Computed values

hexagonal MoZr2B6 (P6/mmm), Hf incorporated on the Zr sublattice, site fraction 1/12 | optB88-vdW | mean density of states in a window of roughly ±0.4 eV centred on E_F 0.372 states/eV per atom
tetragonal ZnGeAs2 (P-4m2), Al incorporated on the Ge sublattice, site fraction 1/8 | DFT-r2SCAN | substitution energy E_sub -0.7 eV
rhombohedral BiAuCa (R-3m), neutral Ca antisite on the Au site, 24-atom simulation cell, with respect to the elemental phases | DFT-PBEsol | formation energy E_f 0.4 eV
La2S3 (C2/m), (010) surface, 12.6 Å film | DFT-HSE06 | γ_surf 0.4 J m-2
tetragonal RuCeAsO (101) (P4/nmm), d_slab = 3.6 Å | PET-OMat-S (machine-learned potential) | γ_surf 1.1 J m-2
orthorhombic PdPtMg2 (Cmmm) | DFT-r2SCAN | lattice constant a 6.044 Å | lattice parameter b 6.839 Å | length of lattice vector c 3.005 Å
orthorhombic AlGaSc (Pnma) | DFT-PBEsol | formation energy from the elements -0.6 eV atom⁻¹
Nb3Al5 (P4/mmm), Fe substituting for Al (next to 6 Al and 6 Nb), 1 in 20 | DFT-PBEsol (remark: doubtful) | total magnetization of the cell 1.376 Bohr magnetons